First-principles data

1. Cs2PtCl2Br2 (Pmm2): HSE03 computed largest eigenvalue gap in the neighborhood of the Fermi level 3.102 eV, computed HOMO-LUMO energy gap ΔE_HL 3.102 eV
2. SnAg2BaSe3Te (P1): TM computed largest eigenvalue gap in the neighborhood of the Fermi level 0.373 eV, computed HOMO-LUMO energy gap ΔE_HL 0.373 eV